Task: estimate the PBE+D3(BJ) result for In3Ga3S2Se4 [Cm] (-1.5% biaxial strain in the (001) plane).
Answer: first-shell Se bond distance (max.) 2.625 Å and ε⊥ (normal to the (001) plane) 0.661 %

Task: estimate the rev-vdW-DF2 result for orthorhombic MoReS3Se [No. 25] (under biaxial strain of -0.8% in the (010) plane).
Answer: first-shell Se bond distance (max.) 2.551 Å and ε⊥ (normal to the (010) plane) 0.551 %

Task: estimate the r2SCAN result for monoclinic Ge2SeTe [No. 8] (under biaxial strain of -1% in the (010) plane).
Answer: first-shell Se bond distance (max.) 3.199 Å and ε⊥ (normal to the (010) plane) 0.481 %

Task: estimate the PBE+D3(BJ) result for monoclinic hafnium platinum selenide (HfPtSe4) [No. 12] (under biaxial strain of +3.6% in the (100) plane).
Answer: first-shell Se bond distance (max.) 2.694 Å and ε⊥ (normal to the (100) plane) -3.757 %

Task: estimate the PBEsol result for CsAuSe [Cmcm] (+1.5% biaxial strain in the (001) plane).
Answer: first-shell Se bond distance (max.) 2.423 Å and ε⊥ (normal to the (001) plane) -1.079 %

Task: estimate the PBEsol result for monoclinic Bi3BrSe4 [No. 12] (ε_[010] = -1.6%, uniaxial).
Answer: first-shell Se bond distance (max.) 2.833 Å and mean strain normal to the load axis 0.481 %

Q: What does PBEsol give for monoclinic CGeSe4 [No. 12] (1.5 GPa)?
A: The first-shell Se bond distance (max.) is 2.598 Å and the ΔV/V is -10.17 %.

Q: What does rev-vdW-DF2 give for Sn2SSe [Amm2] (-1% biaxial strain in the (001) plane)?
A: The first-shell Se bond distance (max.) is 2.939 Å and the ε⊥ (normal to the (001) plane) is 0.311 %.

Task: estimate the PBEsol result for monoclinic niobium titanium vanadium selenide (Nb2TiVSe8) [No. 12] (under biaxial strain of +0.75% in the (001) plane).
Answer: first-shell Se bond distance (max.) 2.576 Å and ε⊥ (normal to the (001) plane) -0.372 %

Task: estimate the PBE+D3(BJ) result for monoclinic tin platinum selenide (SnPt3Se8) [No. 12] (under biaxial strain of +1% in the (100) plane).
Answer: first-shell Se bond distance (max.) 2.724 Å and ε⊥ (normal to the (100) plane) -1.602 %

Task: estimate the PBEsol result for MgZnSeTe [Pmm2] (+1.5% biaxial strain in the (001) plane).
Answer: first-shell Se bond distance (max.) 2.585 Å and ε⊥ (normal to the (001) plane) -1.919 %

Q: What does PBEsol give for monoclinic cadmium manganese selenide (CdMnSe2) [No. 12] (under biaxial strain of -1% in the (010) plane)?
A: The first-shell Se bond distance (max.) is 2.822 Å and the ε⊥ (normal to the (010) plane) is 1.078 %.